Calculated properties

compound; space group; case; functional; remark; principal ¹³⁹La hyperfine value (smallest in size) [MHz]; principal ¹³⁹La hyperfine value (middle in size) [MHz]; principal ¹³⁹La hyperfine value (largest in size) [MHz]
A-lanthanum sesquioxide; -; O–H complex (O_i–H_i), charge 0, spin 1/2, about Cs symmetry, nucleus: La with 7 O at 2.29 to 2.96 Å and 1 H at 2.81 Å, 4.1 Å from the atom with the most spin; HSE; "this charge is never the stable one; the isotropic part lacks core polarization"; 43.1; 43.2; 114
hafnium zirconate; Pc, no. 7; Hf-site La (La_Hf), polar orthorhombic phase, Hf and Zr in alternate (001) planes, charge 0, spin 1/2, about C1 symmetry, nucleus: La with 8 O at 2.22 to 3.03 Å, part of the defect, 4.7 Å from the atom with the most spin; HSE; "a lower, rearranged state exists; the defect's images may have set the spin's place; the isotropic part lacks core polarization"; 17.9; 18.1; 73.5